Simulation summary

In3(BF4)2 (space group #166); r²SCAN; atomic volume 17 Å3/atom
Na3Mn3CrS8 (space group R-3m); r²SCAN; average net Bader charge per Na atom 0.85 e; average net Bader charge per Mn atom 1.37 e; average net Bader charge per Cr atom 1.42 e; average net Bader charge per S atom -1.01 e
MnF4 (space group Pnma); r²SCAN+U+rVV10; Mn-site Vzz 7.79 ×10²¹ V/m²; (Vxx − Vyy)/Vzz at the Mn site 0.28; size of the Mn NMR quadrupolar coupling CQ 62.2 MHz; frequency of the uppermost Mn NQR line 18.4 MHz
Sr3MnTi2O9 (space group #164); r²SCAN+U; highest spin moment in any atom-centred sphere 2.55 μ_B
Ta3Co (space group #223); r²SCAN; Ta 5d electron count per atom (filled states) 4.1; centre of gravity of the occupied Ta 5d states with respect to the Fermi energy -2.38 eV; Co 3d electron count per atom (filled states) 7.7; centre of gravity of the occupied Co 3d states with respect to the Fermi energy -2.10 eV
C7H16N2O9 (space group #18); r²SCAN+rVV10; H–O nearest-neighbor distance 0.98 Å; H–N nearest-neighbor distance 1.03 Å; C–H nearest-neighbor distance 1.09 Å; C–O nearest-neighbor distance 1.22 Å
Li3IO4 (space group Pmn21); r²SCAN shifted to the HSE06 gap; index of refraction along a at a wavelength of 589 nm 1.95; refractive index along the b axis at 589 nm 1.96; refractive index along the c axis at 589 nm 1.73
Ba4GaBi8 (space group #25); r²SCAN+rVV10; plasma frequency 3.41 eV; RMS Fermi velocity 6.34 ×10⁵ m/s; ρ·λ 30.6 ×10⁻¹⁶ Ω m²; lowest free-carrier plasma energy 1.42 eV; maximum plasma frequency 4.28 eV; resistivity–mean free path product along the best axis 21.8 ×10⁻¹⁶ Ω m²
C5H4N4O (space group #15); r²SCAN+rVV10 shifted to the HSE06 gap; long-wavelength index of refraction 1.85; high-frequency dielectric constant ε∞ 3.41; refractive index at 589 nm 1.91; long-wavelength Δn 0.362; Δn(589 nm) 0.415; Abbe number 18
ZrV6P4 (space group #187); r²SCAN; average volume of zirconium atoms by Bader partitioning 13.9 Å³; average volume of vanadium atoms by Bader partitioning 10.5 Å³; average volume of phosphorus atoms by Bader partitioning 18.2 Å³
Ba3RhGa3 (space group #12); r²SCAN; Ba 5p electron count per atom (filled states) 5.9; centre of gravity of the occupied Ba 5p states with respect to the Fermi energy -13.97 eV; Rh 4d electron count per atom (filled states) 8.6; centre of gravity of the occupied Rh 4d states with respect to the Fermi energy -2.14 eV; Ga 4s electron count per atom (filled states) 1.5; centre of gravity of the occupied Ga 4s states with respect to the Fermi energy -5.86 eV
Cu2Au2Si (space group #42); r²SCAN; calculated band gap Eg 0.0 eV
CaLa2Rh4Sn3 (space group #115); r²SCAN; density of states at the Fermi energy 0.66 per eV per atom
MnIr3 (space group #12); r²SCAN; Mn 3d electron count per atom (filled states) 5.6; centre of gravity of the occupied Mn 3d states with respect to the Fermi energy -3.01 eV; Ir 5d electron count per atom (filled states) 7.9; centre of gravity of the occupied Ir 5d states with respect to the Fermi energy -3.70 eV
Y3NiIn3Ga2 (space group #189); r²SCAN; mean imaginary dielectric constant ε₂ due to interband transitions at wavelengths of 800 to 2500 nm 27
Mg2SnGeP4 (space group #82); r²SCAN; Sn 5s electron count per atom (filled states) 1.2; barycentre of the filled part of the Sn 5s band referenced to the valence band edge Ev -7.94 eV; Sn 5p electron count per atom (filled states) 2.2; Ge 4s electron count per atom (filled states) 1.2; barycentre of the filled part of the Ge 4s band referenced to the valence band edge Ev -9.61 eV; Ge 4p electron count per atom (filled states) 2.4